Formula; Case; Functional; Remark; Dipole potential step at E_ext = -2 V/nm [mV]; Dipole potential step at E_ext = -1 V/nm [mV]; Dipole potential step at E_ext = -0.4 V/nm [mV]; Dipole potential step at E_ext = 0 V/nm [mV]; Dipole potential step at E_ext = 0.4 V/nm [mV]; Dipole potential step at E_ext = 1 V/nm [mV]
CuInP2S6-type monolayer of AgBiP2Se6 in its polar form; the polar form is taken with its dipole pointing up, in an applied vertical field D/ε0, positive upward, atoms held fixed, steps are vacuum above minus below, without the applied field's own drop; r2SCAN+rVV10; not checked against measurements; -1036.3; -478.9; -144.6; 78.4; 301.2; 635.5